O3/α-quartz SiO2(0001), geminal silanol density 9.7 nm⁻², coverage 0.70 per nm², intact / r2SCAN+rVV10 / shortest O-H···O hydrogen bond length, from surface H to acceptor O 2.16 Å / largest change in O-O bond length on adsorption 0.003 Å
SiMe3(NEt2) adsorbed on Si(100)-(2×1), with one OH and one H on each dimer, and every OH on the same side of the row, coverage 0.85 per nm², intact / r2SCAN+rVV10 / min. d(H···N), H-bond with surface O-H as the donor 1.70 Å / largest-magnitude change in Si-N bond length on adsorption (signed) 0.042 Å / largest-magnitude change in C-N bond length on adsorption (signed) 0.018 Å / largest-magnitude change in Si-C bond length on adsorption (signed) -0.010 Å
trifluoroacetylacetone (enol) adsorbed on β-Si3N4(0001) with 6.0 NH2 and 6.0 NH per nm², coverage 0.67 per nm², intact / r2SCAN+rVV10 (remark: at best metastable, as a reacted form is lower in r2SCAN+rVV10) / min. d(H···O), H-bond with surface N-H as the donor 2.27 Å
HF on TiN(111) terminated by a complete O layer in the following N positions, with H on one third of the O, coverage 1.08 per nm², intact / r2SCAN+rVV10 (remark: an idealized termination) / min. d(H···O), H-bond with the adsorbed molecule's F-H as the donor 1.54 Å / largest-magnitude change in F-H bond length on adsorption (signed) 0.050 Å
N2O/a-Al2O3 with 7.2 surface OH groups per nm², coverage 0.90 per nm², intact / r2SCAN+rVV10 (remark: one small patch, and a learned potential made the glass; the surface is metastable, as it has a lower form) / min. d(H···N), H-bond with surface O-H as the donor 2.22 Å / largest change in N-N bond length on adsorption -0.003 Å / largest-magnitude change in N-O bond length on adsorption (signed) -0.001 Å
H2S on the pristine bixbyite Y2O3 (111) surface, coverage 0.52 per nm², intact / r2SCAN+rVV10 (remark: at best metastable, as a reacted form is lower in r2SCAN+rVV10) / min. d(H···O), H-bond with the adsorbed molecule's S-H as the donor 2.02 Å / largest-magnitude change in S-H bond length on adsorption (signed) 0.021 Å
HF adsorbed on fluorinated anatase TiO2(101), with 5.2 terminal F and 5.2 bridging F per nm², coverage 0.86 per nm², intact / r2SCAN+rVV10 / minimum H···F distance of the F–H···F hydrogen bonds donated by the adsorbate 1.88 Å / largest-magnitude change in F-H bond length on adsorption (signed) 0.008 Å
H2O2 on the fully Si–OH terminated 4H-SiC(0001) surface, coverage 1.02 per nm², intact / r2SCAN+rVV10 (remark: an idealized termination) / shortest O-H···O hydrogen bond length, from surface H to acceptor O 1.61 Å / largest-magnitude change in O-H bond length on adsorption (signed) 0.014 Å / largest change in O-O bond length on adsorption 0.000 Å